Calculated properties

La2Pt2InPbGe2 [Immm] was studied in r2SCAN, where its E_form equals -0.89 eV/atom. Within rev-vdW-DF2, CaPb2I6 [I-4m2] is found to have a crystallographic density Dx of 4.73 g/cm^3 and a formation energy with respect to competing phases of 162 meV atom⁻¹. a PaN(100) slab [Fm-3m] was studied in PBE, where its work function equals 2.37 eV. the NV⁻ center in 3C-SiC with C at a side site under (+2, +2, −1)% strain was studied in VASP (PBE), where its ZFS parameter D equals 1326 MHz, its E (ZFS) equals 530 MHz and its Fermi contact interaction for carbon-13 at C1 equals 40.4 MHz. Within r2SCAN, LaTi3SnSb3 [Fmm2] is found to have an E_form of -0.72 eV/atom. Within our DFT code (PBEsol), GaN: GaN with 3 F added and 1 Ga removed, in charge state +1, structure 7b13c5 is found to have an E − E_start of 1.64 eV. Within HSE06, CoAl3O6 [P2] is found to have a computed smallest valence-to-conduction band separation at the same k-point of 4.45 eV. a Li2W2O7(010) slab [I4/mmm] was studied in HSE06, with the vacuum from r2SCAN+rVV10, where its HSE06 ionisation potential (IP) equals 9.92 eV and its HSE06 electron affinity of the most stable surface equals 7.51 eV. Within our DFT code (r2SCAN), SnS–SnSe alloy (50% SnSe) doped with Li to 10^19.6 cm⁻³ and grown at 450 °C at anion share 1 is found to have a log₁₀ of the valence-band hole concentration in cm⁻³ of 19.96, a log10 of the compensating charge density in cm⁻³ of 13.05 and a solute supersaturation Δμ of -0.164 eV. Within HSE06, NdMnPO [P4/nmm] (remark: 4f levels left out) is found to have a computed smallest valence-to-conduction band separation at the same k-point of 1.86 eV. BiCdO2I [Amm2] was studied in HSE06+D3, where its E_form equals -1.04 eV/atom. beta-Li3TaO4 was studied in r2SCAN, where its high-frequency dielectric constant ε∞ (r2SCAN) equals 3.57.